First-principles data

[r2SCAN] In4Al4P3As5 (space group Cm, no. 8), neutral As-on-Al antisite defect (AsAl) (next to 2 As and 2 P), 32-atom simulation cell, with respect to the elemental phases: formation enthalpy = 2.7 eV
[r2SCAN] UAsTe (space group P4/nmm, no. 129): electronic DOS in a window of about ±0.2 eV centered on the Fermi energy = 0.971 states/eV per atom, spin polarisation of the electronic states near the Fermi level = 85.49 %, largest atomic spin magnetic moment = 2.500 μB; vs experiment: UAsTe (UGeTe type, I4/mmm): ordered moment 1.6 μB (for U)
[LDA] Ag2MnF6 (space group C2/m, no. 12), Hg substituting for Ag (HgAg), 1 in every 6 substituted: calculated largest energy gap near the Fermi level = 0.795 eV, calculated HOMO-LUMO gap = 0.054 eV
[r2SCAN] La3V2N6 (space group I4/mmm), (101) surface, 3.8 Å film: average nearest-neighbor distance = 2.009 Å, slab thickness between the outermost nuclei = 2.998 Å, shortest nearest-neighbor distance = 1.780 Å
[HSE06] Y3Sc2AlN6 (space group C2/m, no. 12), (010) facet, 4.9 Å thick layer: electron affinity χ = 2.5 eV
[r2SCAN] ZrTaC2 (space group Pmmn, no. 59), (010) facet, 6.8 Å thick layer: calculated energy gap = 0.0 eV
[r2SCAN] Mg2LaPt (space group Cmcm), (010) surface, 5.2 Å film: average nearest-neighbor distance = 2.765 Å, slab thickness between the outermost nuclei = 4.285 Å, shortest nearest-neighbor distance = 2.736 Å
[HSE06] Ti2NiSi2 (space group P4/mbm, no. 127): bulk modulus B = 177 GPa
[r2SCAN] Ca6ZnGa (space group I4/mmm, no. 139), (100) facet, 5.2 Å thick layer: electron work function = 2.9 eV
[PBEsol+D3] K3RbGe2I8 (space group Amm2, no. 38) (remark: doubtful: it includes the strain energy of another functional's geometry): formation energy = -1.5 eV per atom
[r2SCAN] Ge2Bi2S2Te3 (space group R3m), neutral Te vacancy (next to 6 Bi), 36-atom cell, from the pure elements (remark: doubtful: it includes the strain energy of another functional's geometry): formation enthalpy = 1.6 eV
[PET-OMat-S (machine-learned potential)] Pd5Zn4Al (space group P4/mmm, no. 123): average volume per atom = 14 Å^3/atom